Computed values

LaSc0.75Lu0.25O3/SrZrO3 heterojunction, pseudomorphic on SrZrO3(001); a dielectric-dependent hybrid + SOC (remark: this method failed a lab check: barrier for electrons); electron barrier from LaSc0.75Lu0.25O3 into SrZrO3: -0.836 eV
CuAu(101) coating on molybdenum disilicide-type WSi2(101); r2SCAN+rVV10; separation work: 2.88 J/m2; Wad (capped at 2γ_metal): 2.81 J/m2; wetting angle: 0 deg; interlayer distance at the interface: 1.81 Å
crystalline Pt3Al/a-HfO2 interface, with 7 interfacial O atoms per nm²; r2SCAN with HSE06 band edges (remark: a learned potential made the glass; doubtful); φBp: 1.992 eV
HfGe/Si(110); r2SCAN with HSE06 band edges; φBn: 0.31 eV; φBp: 0.81 eV
cubic AlAs(100)/orthorhombic In4Se3(010); r2SCAN+rVV10; ideal work of separation (W_sep): 0.80 J/m2; shortest nearest-neighbor distance across the interface: 2.38 Å; interfacial dipole: 0.39 eV
tetragonal Ni3P(110)/tetragonal AgAlSe2(101); r2SCAN+rVV10 (remark: this method failed a lab check: work of separation); ideal work of separation (W_sep): 1.07 J/m2
tetragonal HfSiO4(110)/hexagonal WC(10-11); r2SCAN+rVV10 (remark: this method missed its lab check); out-of-plane high-frequency dielectric constant of the film: 3.67
cubic GaP(110)/tetragonal AlInP2(100) [zincblende (110)]; r2SCAN+rVV10 with dielectric-dependent hybrid r2SCAN band edges (remark: not checked against measurements); hole barrier from GaP into AlInP2: 0.16 eV; electron barrier from AlInP2 into GaP: 0.09 eV
RhTe on 4H-SiC(0001); DFT-r2SCAN; interfacial energy σ: 1.06 J/m2
Ta3Nb/a-ZrO2 interface; DFT-r2SCAN (remark: a learned potential made the glass; this method failed a lab check: effective work function on HfO₂); effective gate work function φm,eff: 3.928 eV
Cr(110) coating on B-type pentoxide-type Nb2O5(100); r2SCAN+rVV10; interlayer distance at the interface: 1.31 Å
NiAl(110) coating on ZrO2(111) (baddeleyite type); r2SCAN+rVV10 with HSE06 band edges; φBn: 1.22 eV
amorphous Dy0.8Si0.2O1.6 on SiGe; r2SCAN with hybrid band edges (remark: a learned potential made the glass; this method failed its lab check; 4f levels left out); CBO (barrier for electrons): 2.216 eV; VBO (barrier for holes): 3.025 eV
hexagonal WS2(0001)/cubic InAs(111)A; r2SCAN+rVV10 with HSE06 band edges; hole barrier from WS2 into InAs: -0.98 eV; electron barrier from InAs into WS2: 0.23 eV
trigonal SrMg2As2(0001)/tetragonal Cu2HgGeS4(110); r2SCAN+rVV10; ideal work of separation (W_sep): 0.71 J/m2; shortest nearest-neighbor distance across the interface: 2.35 Å; interfacial dipole: -1.38 eV
monolayer Mo0.25W0.75Te2 stacked on monolayer BiOBr; r2SCAN+rVV10 with HSE06 band edges (remark: unreliable, as it has next to no gap; this method failed a lab check: barrier for holes); hole barrier from BiOBr into Mo0.25W0.75Te2: -3.109 eV